{"formula": "Sr2Pt3AgSn4", "sg": "P-4m2", "case": "Pd substituting for Pt (4-fold site), 1 in 12", "xc": "r²SCAN", "substitution energy E_sub [eV]": 0.15}
{"formula": "Au2Cu13", "sg": "P-1", "case": "Hg substituting for Au, 1 in 4", "xc": "SOGGA", "remark": "doubtful: it includes the strain energy of another functional's geometry", "substitution energy E_sub [eV]": 0.51}
{"formula": "Mg1 Pt1 Sn1", "sg": "P6̄2m", "case": "Al_{Pt} (next to 3 Mg and 6 Sn), 1 of 9 replaced", "xc": "GGA-PBEsol", "remark": "doubtful", "substitution energy E_sub [eV]": 2.18}
{"formula": "C40 TaSi₂", "sg": "P6₄22", "case": "Re_{Ta}, 1 of 18 replaced", "xc": "r²SCAN", "substitution energy E_sub [eV]": 0.79}
{"formula": "Ba2 La1 Nb1 O6", "sg": "C2/m", "case": "Ir_{Nb}, 1 of 4 replaced", "xc": "r²SCAN", "remark": "doubtful: two programs disagree under PBEsol", "substitution energy E_sub [eV]": 7.66}
{"formula": "Y3PdAg2", "sg": "P4/mmm", "case": "Ni substituting for Pd, 1 in 4", "xc": "HSE", "remark": "doubtful: it includes the strain energy of another functional's geometry", "substitution energy E_sub [eV]": 1.40}
{"formula": "Tl2ZnSnSe4", "sg": "I-42m", "case": "Cd substituting for Zn, 1 in 4", "xc": "LDA", "remark": "doubtful: it includes the strain energy of another functional's geometry", "substitution energy E_sub [eV]": 0.23}
{"formula": "Al2 As3 In1", "sg": "Cc", "case": "B_{Al} (site 1 of 2), 1 of 12 replaced", "xc": "GGA-PBEsol", "substitution energy E_sub [eV]": 1.90}
{"formula": "Bi1 Ge2 Sb3 Te8", "sg": "Cm", "case": "Pb_{Sb} (site 2 of 3), 1 of 9 replaced", "xc": "LDA", "remark": "doubtful: it includes the strain energy of another functional's geometry", "substitution energy E_sub [eV]": -0.41}
{"formula": "In1 La2 Pd3 Si4", "sg": "P4̄m2", "case": "Cu_{Pd} (5-fold site), 1 of 12 replaced", "xc": "PET-OMat-S (machine-learned potential)", "substitution energy E_sub [eV]": 1.05}
{"formula": "Hf3 S3 Se7 Sn2", "sg": "P3m1", "case": "Sb_{S} (site 2 of 3), 1 of 9 replaced", "xc": "optB88-vdW", "remark": "doubtful: it includes the strain energy of another functional's geometry", "substitution energy E_sub [eV]": 3.32}
{"formula": "Ag1 Cu2 Ga1 Sc4", "sg": "R3̄m", "case": "Pd_{Ag}, 1 of 4 replaced", "xc": "GGA-PBEsol", "substitution energy E_sub [eV]": -1.29}